Relaxed structures from a DFT study of Sr on Zr's site in HfZrO4 (P21)

They can include metastable forms and reference structures, such as a clean host or a free molecule. Learned potentials proposed many of the starting structures, and made any amorphous part.

A periodic cell (Hf16O64SrZr15, charge -2), relaxed in r2SCAN with forces of up to 0.12 eV/Å left:
96
Lattice="-0.0046 0 10.5321 10.0993 0 5.2652 -0.0023 10.1551 5.266" pbc="T T T"
O 2.173 0.38 1.877
Sr 1.234 2.519 2.535
O 3.139 3.344 3.406
O 5.24 1.29 3.895
O 0.197 6.374 3.856
O 0.054 1.173 4.012
O 0.051 3.903 4.186
O 7.871 0.737 4.549
O 2.815 0.787 4.54
O 2.861 5.82 4.574
Hf 3.914 2.582 5.094
Hf 1.136 0.03 5.436
Hf 6.217 0.015 5.443
Hf 1.167 5.09 5.438
O 2.181 3.27 5.931
O 2.135 8.222 5.896
O 7.223 3.238 5.965
O 9.812 1.176 6.412
O 4.842 1.267 6.485
O 4.852 6.351 6.468
O 4.869 3.824 6.655
O 2.139 0.699 7.18
O 7.182 0.683 7.2
O 2.142 5.758 7.207
O 7.21 5.783 7.208
Zr 6.231 2.54 7.733
Zr 1.188 2.557 7.744
Zr 1.188 7.629 7.725
Zr 6.23 7.625 7.733
Zr 3.85 0.027 8.068
Zr 8.914 0.007 8.069
Zr 3.864 5.095 8.062
Zr 8.941 5.071 8.061
Zr 3.864 10.15 8.087
O 2.949 3.224 8.535
O 7.932 3.226 8.601
O 2.918 8.28 8.599
O 7.93 8.329 8.603
O 0.18 1.283 9.139
O 5.217 1.275 9.13
O 0.171 6.349 9.119
O 5.235 6.356 9.125
O 0.241 3.814 9.298
O 5.259 3.829 9.327
O 0.21 8.855 9.323
O 5.244 8.892 9.339
O 7.806 0.749 9.825
O 2.823 0.765 9.826
O 2.847 5.848 9.81
O 7.885 5.846 9.83
Hf 8.907 2.533 10.389
Hf 3.881 2.566 10.354
Hf 3.864 7.616 10.363
Hf 8.92 7.614 10.357
Hf 6.182 0.012 10.707
Hf 1.163 5.091 10.703
Hf 6.227 5.094 10.703
O 2.292 3.425 11.098
O 2.191 8.373 11.217
O 7.24 8.358 11.226
O 7.253 3.302 11.25
O 9.886 6.334 11.728
O 4.875 6.371 11.713
O 4.82 1.292 11.753
O 9.872 1.294 11.794
O 4.911 3.838 11.931
O 9.889 8.843 11.934
O 4.852 8.895 11.938
O 9.93 3.81 11.972
O 7.176 0.706 12.456
O 2.164 5.822 12.454
O 7.21 5.797 12.467
Zr 6.231 2.567 13.023
Zr 6.225 7.639 12.995
Zr 1.169 7.652 12.985
Zr 8.897 0.038 13.347
Zr 3.878 5.098 13.34
Zr 8.927 5.077 13.326
O 7.979 3.227 13.869
O 2.887 8.339 13.868
O 7.933 8.318 13.877
O 5.241 6.376 14.402
O 5.395 3.84 14.599
O 0.165 8.895 14.579
O 5.23 8.903 14.592
O 7.914 5.815 15.112
Hf 8.951 2.558 15.645
Hf 3.865 7.61 15.621
Hf 8.925 7.623 15.627
Hf 6.246 5.086 15.983
Hf 1.144 10.127 15.969
O 7.23 8.35 16.489
O 9.913 6.412 17.012
O 9.78 3.914 17.063
O 4.84 8.878 17.198
O 9.893 8.923 17.186

A periodic cell (Hf16O64SrZr15), relaxed in r2SCAN with forces of up to 0.36 eV/Å left:
96
Lattice="-0.0046 0 10.5321 10.0993 0 5.2652 -0.0023 10.1551 5.266" pbc="T T T"
O 2.15 0.348 1.89
Sr 1.057 2.412 2.627
O 5.231 1.291 3.907
O 0.211 6.38 3.858
O 0.05 3.909 4.231
O 7.875 0.747 4.542
O 2.766 0.889 4.482
O 2.869 5.768 4.495
Hf 3.946 2.464 5.237
Hf 1.18 5.118 5.445
Hf 1.129 0.022 5.452
O 7.174 3.216 5.925
O 2.221 3.291 5.861
O 2.132 8.196 5.889
O 9.792 1.166 6.409
O 4.86 1.241 6.506
O 4.847 6.314 6.462
O 4.863 3.78 6.721
O 7.175 0.659 7.2
O 2.19 0.755 7.156
O 7.192 5.748 7.182
O 2.165 5.76 7.209
Zr 1.186 7.635 7.726
Zr 6.236 7.6 7.738
Zr 6.29 2.528 7.752
Zr 1.185 2.556 7.771
Zr 3.867 5.097 8.094
Zr 8.941 5.078 8.074
Zr 3.859 10.139 8.074
O 7.993 3.207 8.573
O 2.913 8.282 8.613
O 7.924 8.333 8.607
O 2.891 3.272 8.714
O 0.175 1.293 9.139
O 5.21 1.267 9.128
O 0.175 6.334 9.149
O 5.23 6.351 9.141
O 10.094 1.099 9.34
O 5.329 3.811 9.312
O 0.214 8.825 9.327
O 5.233 8.89 9.34
O 0.267 3.793 9.364
O 2.82 0.795 9.838
O 7.763 0.775 9.819
O 2.843 5.825 9.847
O 7.915 5.858 9.802
Hf 4.02 2.528 10.316
Hf 8.909 2.522 10.425
Hf 3.849 7.631 10.361
Hf 8.938 7.618 10.36
Hf 6.272 5.12 10.691
Hf 1.098 5.168 10.719
Hf 6.24 10.143 10.693
O 2.203 8.418 11.231
O 7.249 8.357 11.225
O 7.309 3.331 11.263
O 2.504 3.44 11.483
O 9.89 6.34 11.744
O 4.887 6.405 11.722
O 4.841 1.283 11.755
O 9.891 1.302 11.824
O 5.052 3.9 11.885
O 9.887 8.841 11.932
O 4.855 8.902 11.94
O 9.968 3.815 12.024
O 2.16 5.895 12.409
O 7.186 0.738 12.456
O 7.233 5.838 12.451
O 3.024 3.375 12.91
Zr 6.227 2.563 13.017
Zr 1.16 7.674 12.998
Zr 6.238 7.668 12.996
Zr 3.926 5.234 13.217
Zr 8.911 5.091 13.333
Zr 8.883 10.123 13.342
Zr 8.891 0.036 13.351
Zr 3.84 10.145 13.356
O 7.904 3.289 13.914
O 2.892 8.327 13.877
O 7.932 8.318 13.899
O 5.291 6.365 14.404
O 5.011 3.811 14.579
O 0.169 8.904 14.576
O 5.223 8.89 14.608
O 7.899 5.804 15.126
Hf 3.864 7.577 15.633
Hf 8.909 7.626 15.634
Hf 8.946 2.555 15.656
Hf 6.207 5.049 15.966
Hf 1.147 10.122 15.974
Hf 6.196 10.133 15.99
O 7.233 8.357 16.51
O 9.898 6.425 17.022
O 9.812 3.916 17.071
O 4.833 8.853 17.209
O 9.891 8.932 17.184

A periodic cell (Hf16O64SrZr15, charge +2), relaxed in r2SCAN with forces of up to 0.38 eV/Å left:
96
Lattice="-0.0046 0 10.5321 10.0993 0 5.2652 -0.0023 10.1551 5.266" pbc="T T T"
O 2.172 0.45 1.811
Sr 1.587 2.578 2.808
O 3.774 3.392 3.773
O 0.167 6.383 3.866
O 0.087 1.202 4.034
O 5.218 1.248 3.974
O 0.074 3.921 4.188
O 2.717 0.774 4.409
O 7.94 0.726 4.548
Hf 1.141 5.185 5.447
Hf 3.665 2.198 5.525
O 2.07 3.338 5.889
O 7.161 3.255 5.93
O 2.129 8.225 5.869
O 4.829 6.311 6.451
O 4.975 1.165 6.596
O 4.815 3.743 6.644
O 9.793 2.06 6.681
O 2.396 0.964 6.95
O 7.291 0.71 7.166
O 7.171 5.732 7.189
O 2.125 5.814 7.189
Zr 6.227 7.602 7.73
Zr 1.154 7.696 7.735
Zr 6.268 2.537 7.758
Zr 1.118 2.602 7.753
Zr 3.847 5.098 8.028
Zr 3.889 10.117 8.05
Zr 8.876 0.014 8.2
Zr 8.897 5.054 8.154
O 7.926 3.248 8.65
O 2.859 3.283 8.555
O 2.9 8.293 8.585
O 7.927 8.325 8.593
O 5.264 1.252 9.147
O 5.218 6.337 9.111
O 0.172 6.361 9.107
O 0.19 1.272 9.178
O 0.131 3.824 9.303
O 5.233 3.812 9.288
O 0.197 8.847 9.338
O 5.253 8.872 9.309
O 2.862 0.767 9.717
O 2.843 5.849 9.808
O 7.878 5.86 9.81
O 7.833 0.741 9.887
Hf 3.879 2.564 10.308
Hf 3.871 7.631 10.327
Hf 8.924 7.67 10.329
Hf 8.927 2.547 10.401
Hf 1.246 5.018 10.64
Hf 6.216 5.064 10.669
Hf 1.096 10.135 10.699
Hf 6.262 10.134 10.688
O 7.203 3.255 11.22
O 2.281 3.364 11.156
O 2.216 8.4 11.244
O 7.264 8.359 11.227
O 4.795 1.258 11.732
O 4.865 6.377 11.696
O 9.86 6.465 11.748
O 9.91 1.25 11.836
O 4.84 3.833 11.896
O 4.881 8.862 11.906
O 9.9 9.15 11.882
O 9.851 3.843 11.978
O 2.154 5.764 12.432
O 7.178 5.807 12.423
O 7.158 0.656 12.479
Zr 6.175 2.476 12.923
Zr 1.181 7.58 12.983
Zr 6.276 7.642 12.969
Zr 3.932 5.268 13.223
Zr 8.886 5.149 13.309
Zr 3.93 10.123 13.349
O 7.791 3.33 13.841
O 2.868 8.348 13.858
O 7.962 8.313 13.903
O 5.202 3.795 14.424
O 5.249 6.365 14.389
O 0.196 8.883 14.528
O 5.236 8.871 14.577
O 2.817 5.833 15.01
O 7.869 5.787 15.1
Hf 8.786 2.569 15.457
Hf 3.874 7.573 15.611
Hf 8.922 7.538 15.652
Hf 1.304 10.058 15.888
Hf 6.224 5.062 16.032
Hf 6.19 10.119 15.975
O 7.231 8.305 16.49
O 9.883 6.17 17.001
O 9.775 3.587 17.16
O 4.831 8.841 17.174
O 9.904 8.821 17.179
Zr 8.916 10.134 18.59

A periodic cell (Hf16O64SrZr15, charge -1, atomic moments summing to 0.9 μB), relaxed in r2SCAN with forces of up to 0.15 eV/Å left:
96
Lattice="-0.0046 0 10.5321 10.0993 0 5.2652 -0.0023 10.1551 5.266" pbc="T T T"
O 2.175 0.391 1.889
Sr 1.287 2.543 2.559
O 5.25 1.266 3.91
O 0.201 6.383 3.857
O 0.069 1.188 4.014
O 0.067 3.91 4.175
O 2.813 0.785 4.54
O 2.87 5.788 4.549
O 7.89 0.736 4.556
Hf 3.907 2.506 5.195
Hf 1.127 0.029 5.436
Hf 6.233 0.002 5.44
Hf 1.161 5.109 5.443
O 2.17 3.259 5.889
O 7.193 3.251 5.937
O 2.132 8.216 5.894
O 9.842 1.213 6.438
O 4.856 1.245 6.506
O 4.848 6.345 6.471
O 4.865 3.809 6.677
O 2.145 0.706 7.176
O 7.194 0.693 7.196
O 2.142 5.754 7.204
O 7.204 5.779 7.195
Zr 1.177 2.559 7.745
Zr 1.185 7.635 7.727
Zr 6.231 7.629 7.738
Zr 6.237 2.534 7.758
Zr 3.846 0.003 8.076
Zr 8.928 0.026 8.072
Zr 3.861 5.096 8.072
Zr 8.949 5.076 8.059
Zr 3.873 10.146 8.081
O 2.939 3.221 8.529
O 7.94 3.235 8.583
O 2.922 8.281 8.592
O 7.937 8.333 8.6
O 0.177 1.294 9.143
O 5.211 1.265 9.127
O 0.164 6.348 9.117
O 5.237 6.352 9.128
O 0.225 3.814 9.295
O 5.258 3.821 9.333
O 0.213 8.86 9.319
O 5.25 8.885 9.334
O 2.824 0.75 9.824
O 7.812 0.759 9.826
O 7.891 5.848 9.82
O 2.843 5.851 9.816
Hf 3.878 2.56 10.344
Hf 3.86 7.627 10.349
Hf 8.919 2.539 10.38
Hf 8.928 7.62 10.352
Hf 6.189 0 10.702
Hf 1.154 5.084 10.689
Hf 6.236 5.093 10.699
O 2.298 3.424 11.111
O 7.255 3.297 11.241
O 2.191 8.372 11.221
O 7.247 8.356 11.225
O 4.824 1.292 11.745
O 9.882 6.346 11.731
O 4.866 6.383 11.716
O 9.867 1.3 11.797
O 4.922 3.861 11.938
O 4.863 8.894 11.936
O 9.891 8.86 11.928
O 9.933 3.819 11.969
O 7.172 0.698 12.458
O 2.147 5.803 12.462
O 7.204 5.808 12.459
Zr 6.224 2.541 13
Zr 1.155 7.665 12.984
Zr 6.246 7.656 12.993
Zr 8.901 0.041 13.346
Zr 8.914 5.083 13.321
Zr 3.891 5.201 13.271
O 7.941 3.245 13.876
O 3.326 3.297 13.91
O 2.898 8.304 13.856
O 7.94 8.336 13.878
O 5.249 6.361 14.397
O 5.313 3.777 14.616
O 0.176 8.907 14.571
O 5.228 8.889 14.596
O 7.9 5.82 15.108
Hf 3.857 7.599 15.627
Hf 8.923 7.625 15.622
Hf 8.955 2.562 15.65
Hf 6.242 5.098 16.003
Hf 1.148 10.139 15.982
O 7.228 8.342 16.49
O 9.917 6.413 17.008
O 9.782 3.907 17.065
O 4.841 8.876 17.195
O 9.889 8.929 17.18

A periodic cell (Hf16O64SrZr15, charge +1, atomic moments summing to 0.9 μB), relaxed in r2SCAN with forces of up to 0.39 eV/Å left:
96
Lattice="-0.0046 0 10.5321 10.0993 0 5.2652 -0.0023 10.1551 5.266" pbc="T T T"
O 2.192 0.406 1.872
Sr 1.168 2.457 2.689
O 5.234 1.271 3.927
O 0.201 6.385 3.87
O 0.002 1.149 4.078
O 0.043 3.914 4.228
O 2.754 0.924 4.454
O 2.855 5.769 4.506
O 7.894 0.756 4.553
Hf 3.933 2.455 5.268
Hf 1.125 0.033 5.452
Hf 1.151 5.123 5.463
O 2.204 3.3 5.846
O 7.181 3.221 5.926
O 2.138 8.213 5.903
O 4.87 1.218 6.509
O 9.838 1.214 6.461
O 4.838 6.303 6.472
O 4.873 3.771 6.72
O 2.197 0.765 7.139
O 7.195 0.672 7.198
O 7.186 5.742 7.186
O 2.15 5.763 7.213
Zr 1.185 7.645 7.733
Zr 6.294 2.527 7.753
Zr 1.175 2.564 7.761
Zr 6.248 7.592 7.753
Zr 8.907 0.001 8.081
Zr 3.855 5.085 8.094
Zr 8.948 5.075 8.069
Zr 3.872 10.126 8.073
O 2.91 3.239 8.648
O 7.973 3.231 8.593
O 2.907 8.303 8.624
O 7.937 8.342 8.615
O 5.214 1.247 9.104
O 5.224 6.341 9.149
O 0.16 6.359 9.146
O 0.194 1.305 9.161
O 5.307 3.8 9.337
O 0.216 8.855 9.326
O 5.243 8.879 9.345
O 0.261 3.814 9.358
O 2.837 0.748 9.811
O 7.769 0.79 9.83
O 2.827 5.84 9.84
O 7.896 5.871 9.805
Hf 4.02 2.448 10.269
Hf 8.893 2.536 10.426
Hf 3.85 7.624 10.361
Hf 8.95 7.635 10.362
Hf 6.278 5.141 10.677
Hf 1.073 5.199 10.696
Hf 6.259 10.129 10.703
O 2.397 3.422 11.247
O 7.26 8.348 11.237
O 2.211 8.421 11.243
O 7.247 3.338 11.28
O 4.868 1.251 11.744
O 4.861 6.369 11.744
O 9.885 1.309 11.83
O 9.875 6.355 11.754
O 5.042 3.815 11.921
O 4.874 8.876 11.941
O 9.898 8.867 11.93
O 9.94 3.821 12.018
O 2.137 5.838 12.429
O 7.204 0.718 12.471
O 3.124 3.389 12.508
O 7.208 5.824 12.456
Zr 1.157 7.668 13.002
Zr 6.257 7.666 13.008
Zr 6.27 2.486 13.072
Zr 8.901 5.101 13.341
Zr 3.903 5.297 13.296
Zr 3.839 10.114 13.33
Zr 8.924 0.037 13.364
O 7.906 3.293 13.928
O 2.917 8.273 13.862
O 7.934 8.344 13.904
O 5.296 6.369 14.429
O 4.924 3.796 14.557
O 0.194 8.913 14.577
O 5.223 8.886 14.614
O 7.895 5.811 15.129
Hf 8.909 7.644 15.632
Hf 8.969 2.561 15.683
Hf 3.873 7.596 15.661
Hf 6.21 5.048 15.986
Hf 1.153 10.143 15.995
Hf 6.214 10.111 15.989
O 7.236 8.349 16.522
O 9.886 6.439 17.027
O 9.84 3.917 17.093
O 4.843 8.836 17.219
O 9.901 8.94 17.185

A periodic cell (Hf16O64SrZr15, charge +1, atomic moments summing to 0.9 μB), relaxed in r2SCAN with forces of up to 0.26 eV/Å left:
96
Lattice="-0.0046 0 10.5321 10.0993 0 5.2652 -0.0023 10.1551 5.266" pbc="T T T"
Sr 1.26 2.478 2.55
O 3.053 3.452 3.519
O 5.258 1.287 3.942
O 0.2 6.364 3.871
O 0.036 1.147 3.981
O 0.09 3.868 4.181
O 2.738 0.796 4.331
O 7.892 0.705 4.56
O 2.833 5.958 4.593
Hf 3.954 2.587 5.111
Hf 1.119 0.024 5.432
Hf 1.168 5.108 5.433
Hf 6.241 0.018 5.486
O 7.201 3.216 5.973
O 2.226 3.304 5.998
O 2.266 8.599 6.054
O 9.883 1.196 6.399
O 4.822 1.255 6.499
O 4.891 6.33 6.47
O 4.851 3.811 6.68
O 2.189 9.796 6.961
O 2.155 0.738 7.129
O 7.189 0.694 7.211
O 7.235 5.763 7.209
O 2.178 5.857 7.172
Zr 1.124 2.551 7.719
Zr 6.274 7.566 7.743
Zr 6.228 2.54 7.758
Zr 1.151 7.64 7.808
Zr 3.828 0.015 8.068
Zr 8.965 5.047 8.073
Zr 3.864 5.146 8.07
Zr 4.01 10.047 8.185
O 7.927 3.23 8.602
O 2.88 3.278 8.583
O 2.974 8.187 8.643
O 7.937 8.309 8.604
O 0.102 1.282 9.069
O 0.183 6.341 9.134
O 5.178 1.264 9.153
O 5.248 6.347 9.15
O 0.227 3.8 9.305
O 5.252 3.82 9.322
O 0.222 8.841 9.327
O 5.269 8.887 9.357
O 7.792 0.739 9.826
O 2.739 0.829 9.833
O 2.849 5.804 9.835
O 7.89 5.825 9.841
Hf 3.936 2.548 10.355
Hf 8.887 2.525 10.36
Hf 3.863 7.573 10.406
Hf 8.902 7.588 10.367
Hf 0.984 0.046 10.508
Hf 6.183 0.009 10.718
Hf 1.132 5.097 10.7
Hf 6.231 5.076 10.709
O 2.275 3.378 11.073
O 7.235 8.355 11.235
O 7.219 3.268 11.254
O 2.213 8.391 11.254
O 4.889 6.349 11.748
O 9.922 6.349 11.745
O 4.723 1.252 11.814
O 9.853 1.285 11.761
O 4.855 3.818 11.948
O 9.887 8.839 11.882
O 9.919 3.816 11.962
O 4.849 8.883 11.959
O 2.18 5.809 12.446
O 7.115 0.709 12.47
O 7.215 5.786 12.466
Zr 6.221 2.584 13.03
Zr 1.177 7.633 12.98
Zr 6.254 7.637 12.981
Zr 8.829 0.009 13.288
Zr 8.918 5.078 13.328
Zr 8.895 10.135 13.324
Zr 3.885 5.139 13.367
O 7.955 3.238 13.882
O 7.966 8.299 13.874
O 2.848 8.378 13.972
O 5.261 6.388 14.432
O 0.148 8.873 14.54
O 5.362 3.841 14.603
O 5.265 8.904 14.581
O 7.925 5.802 15.121
Hf 8.917 2.567 15.648
Hf 4.01 7.608 15.605
Hf 8.916 7.614 15.644
Hf 6.277 5.056 15.999
O 7.245 8.363 16.501
O 9.922 6.402 17.022
O 9.796 3.89 17.073
O 4.875 8.838 17.203
O 9.903 8.915 17.176

A periodic cell (Hf16O64SrZr15), relaxed in r2SCAN with forces of up to 0.36 eV/Å left:
96
Lattice="-0.0046 0 10.5321 10.0993 0 5.2652 -0.0023 10.1551 5.266" pbc="T T T"
O 2.199 0.401 1.867
Sr 1.209 2.512 2.503
O 2.835 3.489 3.835
O 5.295 1.275 3.871
O 0.165 6.406 3.855
O 0.086 1.187 4.039
O 0.022 3.942 4.187
O 2.873 0.8 4.531
O 7.887 0.689 4.562
Hf 4.168 2.439 5.144
O 2.385 3.493 5.272
Hf 1.163 0.036 5.437
Hf 1.108 5.241 5.367
O 7.163 3.194 5.935
O 2.121 8.225 5.911
O 9.812 1.171 6.436
O 4.914 1.196 6.509
O 4.842 6.331 6.462
O 0.055 3.806 6.701
O 4.872 3.78 6.675
O 2.2 0.818 7.109
O 2.153 5.75 7.141
O 7.212 0.661 7.217
O 7.189 5.756 7.191
Zr 1.186 7.616 7.744
Zr 6.223 7.602 7.733
Zr 6.26 2.512 7.784
Zr 1.115 2.468 7.901
Zr 3.851 0.005 8.066
Zr 8.935 0.001 8.091
Zr 3.85 5.104 8.059
Zr 8.923 5.077 8.057
Zr 3.874 10.122 8.078
O 2.904 3.243 8.445
O 7.937 3.226 8.602
O 2.917 8.28 8.601
O 7.918 8.319 8.604
O 5.196 1.26 9.125
O 0.167 6.323 9.115
O 5.227 6.349 9.141
O 0.139 1.249 9.181
O 0.198 3.79 9.348
O 0.226 8.849 9.331
O 5.248 8.878 9.343
O 5.236 3.814 9.356
O 2.77 0.795 9.778
O 7.813 0.784 9.828
O 2.822 5.856 9.793
O 7.857 5.858 9.828
Hf 3.865 2.545 10.34
Hf 8.934 2.533 10.392
Hf 3.866 7.614 10.364
Hf 8.91 7.631 10.353
Hf 1.153 5.088 10.706
Hf 6.22 5.102 10.71
Hf 6.274 10.091 10.728
O 2.283 3.411 11.099
O 7.24 8.32 11.247
O 2.215 8.399 11.239
O 7.282 3.337 11.259
O 4.826 1.286 11.727
O 9.831 6.343 11.741
O 4.85 6.357 11.748
O 9.876 1.296 11.827
O 9.89 8.84 11.943
O 4.831 3.808 11.996
O 4.866 8.863 11.953
O 7.174 0.709 12.446
O 2.167 5.802 12.455
O 7.19 5.768 12.488
Zr 6.254 2.565 12.977
Zr 6.248 7.636 13.021
Zr 1.178 7.66 12.983
Zr 8.87 0.005 13.334
Zr 8.929 5.049 13.324
Zr 3.908 5.197 13.351
O 7.991 3.2 13.856
O 7.942 8.326 13.895
O 2.878 8.382 13.876
O 5.248 6.378 14.423
O 5.31 3.824 14.562
O 0.167 8.894 14.57
O 5.234 8.899 14.597
O 2.828 5.944 15.032
O 7.91 5.793 15.103
Hf 3.862 7.637 15.639
Hf 8.932 7.614 15.629
Hf 8.912 2.539 15.686
Hf 6.241 5.074 15.984
Hf 1.135 10.108 15.99
Hf 6.198 10.153 15.967
O 7.246 8.347 16.501
O 9.919 6.41 17.018
O 9.746 3.907 17.079
O 4.852 8.866 17.2
O 9.918 8.928 17.183

A periodic cell (Hf16O64SrZr15), relaxed in r2SCAN with forces of up to 0.48 eV/Å left:
96
Lattice="-0.0046 0 10.5321 10.0993 0 5.2652 -0.0023 10.1551 5.266" pbc="T T T"
O 2.113 0.252 1.912
Sr 1.166 2.59 2.461
Zr 3.911 0.002 2.75
O 3.039 1.884 3.618
O 0.204 6.404 3.856
O 0.113 1.217 4.043
O 5.377 1.306 4.003
O 0.087 3.94 4.165
O 2.889 5.741 4.502
O 7.938 0.707 4.573
O 2.902 0.773 4.608
Hf 4.034 2.578 5.331
Hf 6.252 0.019 5.448
Hf 1.18 5.134 5.438
Hf 1.006 0.013 5.501
O 2.114 8.171 5.842
O 7.151 3.208 5.917
O 2.236 3.299 5.866
O 9.822 1.224 6.428
O 4.853 6.344 6.449
O 4.873 1.263 6.572
O 4.932 3.848 6.752
O 2.157 0.728 7.13
O 7.209 0.689 7.212
O 2.155 5.777 7.199
O 7.212 5.796 7.163
Zr 1.186 2.57 7.742
Zr 6.239 7.634 7.718
Zr 1.2 7.668 7.707
Zr 6.282 2.531 7.808
Zr 3.848 0.007 8.089
Zr 8.951 0.041 8.073
Zr 3.864 5.13 8.091
Zr 8.948 5.121 8.053
O 2.941 3.238 8.528
O 7.97 3.269 8.593
O 2.94 8.285 8.582
O 7.94 8.322 8.589
O 0.188 1.312 9.133
O 5.212 1.28 9.149
O 0.171 6.369 9.1
O 5.25 6.376 9.133
O 0.215 3.828 9.274
O 0.2 8.875 9.32
O 5.25 8.925 9.306
O 5.253 3.835 9.378
O 2.817 0.749 9.824
O 7.826 0.807 9.817
O 7.888 5.848 9.818
O 2.849 5.875 9.824
Hf 3.865 2.569 10.34
Hf 8.937 7.633 10.35
Hf 3.867 7.664 10.331
Hf 8.922 2.583 10.39
Hf 6.206 0.028 10.691
Hf 1.148 5.109 10.666
Hf 6.251 5.111 10.702
O 2.279 3.427 11.101
O 7.243 8.348 11.206
O 2.2 8.429 11.208
O 7.235 3.318 11.257
O 4.866 6.408 11.72
O 9.878 6.352 11.727
O 4.813 1.303 11.753
O 9.828 1.313 11.821
O 4.866 8.923 11.917
O 9.872 8.866 11.909
O 4.832 3.84 12.006
O 9.949 3.824 11.954
O 7.151 0.719 12.467
O 2.153 5.77 12.466
O 7.193 5.818 12.465
Zr 6.204 2.55 13.036
Zr 1.173 7.655 12.982
Zr 6.265 7.702 12.982
Zr 8.923 5.104 13.309
Zr 3.967 5.282 13.252
Zr 8.878 0.049 13.367
O 2.927 8.276 13.829
O 7.887 3.29 13.9
O 7.945 8.363 13.876
O 5.287 6.411 14.391
O 0.186 8.912 14.549
O 5.026 3.875 14.591
O 5.23 8.918 14.587
O 7.905 5.827 15.101
Hf 8.934 2.576 15.634
Hf 3.871 7.603 15.62
Hf 8.908 7.62 15.61
Hf 6.245 5.076 15.974
Hf 1.128 10.131 15.968
O 7.234 8.377 16.479
O 9.721 3.961 17.019
O 9.942 6.44 16.996
O 4.837 8.886 17.163
O 9.878 8.937 17.18
